Calculated properties

clean (110) facet of W, Mo(CO)6 adsorbed on a full inhibitor layer of thiophene (bound by thiophene → C4H4S*; 2.7 per nm²), less one molecule per cell,, 1.48 nm² supercell / optB88-vdW//r2SCAN+rVV10 (remark: not checked against measurements) / adsorption energy of the intact molecule, negative when bound: -0.67 eV
a-SiO$_2$ with a surface OH coverage of 4.1 per nm², (tert-butyl)phosphine adsorbed, 1.45 nm² supercell / rev-vdW-DF2//r2SCAN+rVV10 (remark: not checked against measurements; one patch of a glass that a learned potential made; the slab has a lower form) / adsorption energy of the intact molecule, negative when bound: -0.81 eV
bare Cu(111), bis(cyclopentadienyl)ruthenium adsorbed on a full inhibitor layer of aniline (bound by aniline → C6H6N* + ½ H2; 5.4 per nm²), 1.48 nm² cell / r2SCAN+rVV10 (remark: not checked against measurements) / adsorption energy of the intact molecule, negative when bound: -0.46 eV
bare Ru(0001), bis(ethylcyclopentadienyl)ruthenium adsorbed on a full inhibitor layer of C6H6 (bound by C6H6 → C6H6*; 2.5 per nm²), less one molecule per cell,, 1.57 nm² cell / rev-vdW-DF2//r2SCAN+rVV10 (remark: not checked against measurements) / adsorption energy of the intact molecule, negative when bound: -0.77 eV
a-Al$_2$O$_3$ with a surface OH coverage of 7.2 per nm², bis(cyclopentadienyl)dihydridomolybdenum adsorbed on a full inhibitor layer of acetic acid (bound by AcOH + OH* → C2H3O2* + H2O; 5.4 per nm²), less one molecule per cell,, 1.11 nm² supercell / rev-vdW-DF2//r2SCAN+rVV10 (remark: not checked against measurements; one patch of a glass that a learned potential made; the reference layer relaxed to a lower form; the slab has a lower form) / adsorption energy of the intact molecule, negative when bound: -0.67 eV
amorphous Si$_3$N$_4$ with 4.3×10¹⁴ cm⁻² NH$_2$ and 4.3×10¹⁴ cm⁻² NH, (ethylcyclopentadienyl)(pyrrolyl)ruthenium adsorbed on a full inhibitor layer of acetic acid (bound by AcOH + NH2* → C2H3O2* + NH3; 4.3 per nm²), less one molecule per cell,, 1.16 nm² supercell / ωB97M-V//r2SCAN+rVV10 (remark: not checked against measurements; one patch of a glass that a learned potential made; the slab has a lower form) / adsorption energy of the intact molecule, negative when bound: -1.20 eV
amorphous HfO2 with 6.7 OH per nm², H2O adsorbed on a full inhibitor layer of hexamethyldisilazane (bound by SiMe3(NHSiMe3) + H* → SiC3H9* + SiC3H11N; 2.5 per nm²), 1.19 nm² cell / optB88-vdW//r2SCAN+rVV10 (remark: r2SCAN+rVV10 missed its lab check on layers' densities and losses; one patch of a glass that a learned potential made) / adsorption energy of the intact molecule, negative when bound: -0.95 eV
clean (110) facet of Mo, MoCl5 adsorbed on a full inhibitor layer of pinacolborane (bound by HBpin → BC6H12O2* + ½ H2; 2.6 per nm²), less one molecule per cell,, 1.54 nm² supercell / r2SCAN+rVV10 (remark: not checked against measurements) / adsorption energy of the intact molecule, negative when bound: -6.87 eV